Calculated properties

HSE06 gives HfAuLi2 (F-43m) (keeping the HfAuZn2 lattice) a lowest optical phonon at the zone centre (negative if imaginary) of 111.9 cm⁻¹.